First-principles data

rigid-ion Morse (force field) predicts that Mg4SnGeO8 in Cm, #8 has a maximum zone-centre vibrational frequency of the computational cell of 808.0 1/cm.
PBEsol+DMFT predicts that a sheet of Ti2SbTe2 in R-3m (1 layer) has a maximum long-time d-shell magnetic moment in the paramagnetic phase of 0.199 μB, a maximum short-time (τ = 0) d-shell moment of 1.600 μB and a quasiparticle mass renormalization of 1.231.
DFT-LDA predicts that a neutral Al vacancy in Al2BAs3 in I-4m2 (30-atom cell) (remark: doubtful: the moment doesn't fit the electron count, so bands are partly filled on this k-mesh) has a total magnetization of the cell of 0.554 μB and a largest on-site spin moment of 0.056 μB.
optB88-vdW predicts that gold replacing silver in Ti3AgCu4 in Pmm2, #25 (on 1 of 4 sublattice sites) has a DOS near E_F (about ±0.4 eV) of 0.851 states/eV per atom.
r2SCAN meta-GGA gives the (110) surface plane of Ti2Cr2C3 in C2/m, #12 (slab thickness = 11.3 Å) a vacuum work function of 2.95 eV.
r2SCAN meta-GGA predicts that the (11-20) surface of Rh3NiGa2 in P-3m1 (4.2 Å film) has a vacuum work function of 4.84 eV.
MACE-MPA-0 (machine-learned potential) gives La2TiMn3B4 in C222, #21 an E_f of -0.27 eV atom⁻¹.
r2SCAN meta-GGA predicts that a neutral missing germanium atom in CaCuPtGe2 in I-4m2, #119 (25 atoms per supercell) has a mean outward displacement of first-shell atoms from the defect site of -0.522 Å and a largest displacement of a host atom of 1.428 Å.
PET-OMat-S (machine-learned potential) predicts that TaW3N4 in P-6m2 (remark: without LO-TO splitting) has an ω_max(Γ) of 471 1/cm.
r2SCAN meta-GGA gives the (010) surface of TiMoAl2 in Imm2 (8.4 Å film) a γ_surf of 1.99 J m⁻².
optB88-vdW predicts that ordered Ba1.5Sr1.5Mg in Immm, #71 has a DOS near E_F (about ±0.2 eV) of 0.979 states/eV per atom.
r2SCAN meta-GGA gives lead replacing bismuth in Y4GeBiSe2 in P2/m, #10 (on 1 of 4 sublattice sites) an a of 7.265 Å, a b of 4.213 Å, a c-axis lattice parameter of 7.344 Å, a ⟨d⟩ from the doped site to its 6 NNs of 2.997 Å and a per-atom volume change ΔV/V_0 of 0.105 %.
HSE03 gives the (10-10) surface plane of Ba7Sr4Ca in P-3m1, #164 (slab thickness = 5.8 Å) a vacuum work function of 2.33 eV.
r2SCAN meta-GGA predicts that the (110) surface plane of ScHfCu in I4mm, #107 (slab thickness = 4.4 Å) has a calculated E_gap of 0.00 eV.
r2SCAN+rVV10 gives a neutral missing nitrogen atom (next to 6 In) in Sc2In2GaN5 in R-3m, #166 (30-atom cell, chemical potentials of the pure elements) a formation energy of 2.55 eV.
DFT (PBEsol) gives Ni substituting for Ru in MgSc3Ru2 in P4/mmm (1 in 8) a substitution energy E_sub of 0.13 eV.